Simulation summary

| Formula | Case | Functional | Remark | Result |
|---|---|---|---|---|
| β-Si₃N₄(0001) terminated with 6.0 NH₂ and 6.0 NH groups per nm² | reaction N-H* + AlCl3 → N-AlCl2* + HCl (first ligand exchange), 1.50 nm² supercell | ωB97M-V//r2SCAN+rVV10 with a CCSD(T) cluster correction | r2SCAN+rVV10 missed its lab check on barriers; the saddle may be that of another motion | activation barrier from the adsorbed state 1.42 eV; saddle-point energy relative to the separated reactants -0.95 eV; reverse barrier from an intermediate 0.21 eV; overall energy barrier including desorption (largest rise from any state to a later one) 1.75 eV |
| aqueous SiF₃-OSi(OSiH₃)₃ + HF + H₃O⁺ reaction (Si–O cleavage, SiO₂ cluster model) | 1 M pre-complexed etchant, +3 explicit H2O, associative route | PBE0-D3(BJ)/SMD//B3LYP-D4 | this method missed its lab check | activation free energy at 25 °C (largest rise from the reactants or any earlier minimum) 59.6 kJ/mol; log10 of the per-bond transition state theory rate in s⁻¹ at 25 °C with 1 M preformed etchant complex 2.3 |